Calculated properties

bare m-HfO2(-111) surface, surface Hf atom (bonded to 6 O, and to O of the adsorbate; 1.1 Å below the adsorbate-free surface's top heavy atom) beside reacted SOCl2 (split into ClOS (on Hf and O) and Cl (on Hf)), adsorbed at an areal density of 0.76/nm² | r²SCAN ΔSCF on r²SCAN+rVV10 geometries (remark: its lab check passed, but had no case like this; other products may be lower; less sure for a transition metal in a compound) | ΔE_B(Hf 4f7/2) relative to the substrate line: 0.24 eV | Hf 4f7/2 initial-state shift vs. the substrate line: 0.16 eV | Hf 4f7/2 XPS shift due to final-state effects, measured from the substrate's own peak: 0.08 eV